Q: What does r²SCAN+rVV10 shifted to the HSE06 gap give for C13H18O2 [P-1]?
A: The refractive index at 589 nm for light polarized at 29° to b is 1.63, the refractive index (589 nm, nearly ⊥ ab plane) is 1.67 and the refractive index at 589 nm for light polarized at 30° to a is 1.70.

Task: estimate the r²SCAN shifted to the HSE06 gap result for monoclinic LuB12H12 [C2/c].
Answer: refractive index (589 nm, 17° from c) 1.77, refractive index at 589 nm for light polarized at 19° to a 1.86 and refractive index nb at 589 nm 2.07